HSE06+SOC predicts that hole carriers in ZnCuLaP₂ [P3m1] has a thermopower at 600 K for a doping level of 1e+18 cm⁻³ of 342 μV/K, a thermopower at 600 K for a doping level of 1e+19 cm⁻³ of 349 μV/K, a thermopower at 600 K for a doping level of 1e+20 cm⁻³ of 180 μV/K and a thermopower at 600 K for a doping level of 1e+21 cm⁻³ of 74 μV/K. r2SCAN+SOC gives mobile electrons in SnPb₇Te₈ [Fm3̄m] (remark: The undoped crystal's own electrons and holes change the coefficient by 10 μV/K or more up to 10¹⁸ per cm³ at 300 K, up to 10¹⁹ at 600 K and up to 10¹⁹ at 900 K, and the second set's often at heavier doping and lower temperature too. Those values hang on the overlap, and on giving electrons and holes the same relaxation time. r2SCAN can close a real gap. HSE06 gives these bands no gap) a thermopower at 600 K for a doping level of 1e+18 cm⁻³ of -59 μV/K, a thermopower at 600 K for a doping level of 1e+19 cm⁻³ of -122 μV/K and a thermopower at 600 K for a doping level of 1e+20 cm⁻³ of -88 μV/K. HSE06+SOC predicts that hole carriers in ZnCaBaP₂ [Cmc2₁] has a thermopower at 600 K for a doping level of 1e+18 cm⁻³ of 599 μV/K, a thermopower at 600 K for a doping level of 1e+19 cm⁻³ of 402 μV/K, a thermopower at 600 K for a doping level of 1e+20 cm⁻³ of 216 μV/K and a thermopower at 600 K for a doping level of 1e+21 cm⁻³ of 71 μV/K. HSE06+SOC predicts that holes in BaWTeO5F2 [P21/c] has a thermopower at 600 K for a doping level of 1e+18 cm⁻³ of 682 μV/K, a thermopower at 600 K for a doping level of 1e+19 cm⁻³ of 484 μV/K, a thermopower at 600 K for a doping level of 1e+20 cm⁻³ of 287 μV/K and a thermopower at 600 K for a doping level of 1e+21 cm⁻³ of 96 μV/K. HSE06+SOC gives electrons in In3(BF4)F2 [Cmcm] a thermopower at 600 K for a doping level of 1e+18 cm⁻³ of -636 μV/K, a thermopower at 600 K for a doping level of 1e+19 cm⁻³ of -438 μV/K, a thermopower at 600 K for a doping level of 1e+20 cm⁻³ of -245 μV/K and a thermopower at 600 K for a doping level of 1e+21 cm⁻³ of -90 μV/K. HSE06+SOC gives electrons in Y2Cu2O2TeSe [P4mm] a thermopower at 600 K for a doping level of 1e+18 cm⁻³ of -454 μV/K, a thermopower at 600 K for a doping level of 1e+19 cm⁻³ of -262 μV/K, a thermopower at 600 K for a doping level of 1e+20 cm⁻³ of -117 μV/K and a thermopower at 600 K for a doping level of 1e+21 cm⁻³ of -96 μV/K. r2SCAN+SOC gives mobile electrons in NaLa₂C₃O₉F [P6̄m2] (remark: The electrons are so heavy that they may hop rather than move in bands, which the calculation assumes) a thermopower at 600 K for a doping level of 1e+18 cm⁻³ of -762 μV/K, a thermopower at 600 K for a doping level of 1e+19 cm⁻³ of -564 μV/K, a thermopower at 600 K for a doping level of 1e+20 cm⁻³ of -366 μV/K and a thermopower at 600 K for a doping level of 1e+21 cm⁻³ of -174 μV/K. r2SCAN+SOC predicts that hole carriers in InKTe₂ [I4/mcm] (remark: The undoped crystal's own electrons and holes change the coefficient by 10 μV/K or more up to 10¹⁸ per cm³ at 900 K, and the second set's often at heavier doping and lower temperature too. Those values hang on the gap, and on giving electrons and holes the same relaxation time. r2SCAN usually makes a gap too narrow. HSE06 gives these bands a gap of 1.58 eV) has a thermopower at 600 K for a doping level of 1e+18 cm⁻³ of 668 μV/K, a thermopower at 600 K for a doping level of 1e+19 cm⁻³ of 470 μV/K, a thermopower at 600 K for a doping level of 1e+20 cm⁻³ of 274 μV/K and a thermopower at 600 K for a doping level of 1e+21 cm⁻³ of 99 μV/K.